First-principles data

Crystal; Symmetry; System; Functional; Remark; Result
BaCuGaPd; R3m, rhombohedral; -; r²SCAN; -; "density of states N(E) averaged over approximately EF ± 0.2 eV 0.609 states/eV per atom; Hill shear modulus 20.43 GPa; VRH Young's modulus 54.76 GPa; elastic tensor component C11 112.8 GPa; elastic tensor component C12 52.01 GPa; elastic tensor component C13 27.19 GPa"
Cr2Os; Fd-3m, cubic; -; GGA-PBEsol; -; density of states N(E) averaged over approximately EF ± 0.2 eV 0.751 states/eV per atom
Mo2SSe5Ti; P3m1, trigonal; -; rSCAN; doubtful; density of states N(E) averaged over approximately EF ± 0.2 eV 0.437 states/eV per atom
MoPt4Ni3; I4/mmm; at 3 GPa; r²SCAN; -; density of states N(E) averaged over approximately EF ± 0.2 eV 1.262 states/eV per atom
Cu3Ti2; P4/nmm, tetragonal; -; DFT-LDA; -; "density of states N(E) averaged over approximately EF ± 0.2 eV 0.618 states/eV per atom; highest spin moment of any atom 0.002 Bohr magnetons"
NpPt2Ge2; I4/mmm; -; DFT-LDA; not the ground state; "density of states N(E) averaged over approximately EF ± 0.2 eV 2.344 states/eV per atom; spin polarization near the Fermi level 62.30 %; highest spin moment of any atom 3.514 Bohr magnetons"
AsGa3Te3; R3m, rhombohedral; under 3 GPa pressure; GGA-PBEsol; -; density of states N(E) averaged over approximately EF ± 0.2 eV 0.363 states/eV per atom
InIrO6Sr2; C2/m, monoclinic; -; r²SCAN; -; "density of states N(E) averaged over approximately EF ± 0.2 eV 0.407 states/eV per atom; spin polarization near the Fermi level -99.60 %; highest spin moment of any atom 1.161 Bohr magnetons"
Cl3Mo; Pm-3m, cubic; -; GGA-PBEsol; -; "density of states N(E) averaged over approximately EF ± 0.2 eV 1.156 states/eV per atom; Fermi velocity averaged over the Fermi surface 3.993 10⁵ m/s"
V2Fe; P-3m1; on the lattice of V2Ru; SOGGA11; -; "density of states N(E) averaged over approximately EF ± 0.2 eV 1.390 states/eV per atom; Fermi velocity averaged over the Fermi surface 2.297 10⁵ m/s; highest spin moment of any atom 0.001 Bohr magnetons"
CoSnZr; P-62m, hexagonal; -; OFR2; doubtful: the average over energy may be far from the value at the Fermi level itself, and can even change the other way; density of states N(E) averaged over approximately EF ± 0.2 eV 0.333 states/eV per atom
Al5MoRh2; Cm, monoclinic; -; GGA-PBEsol; -; density of states N(E) averaged over approximately EF ± 0.2 eV 0.424 states/eV per atom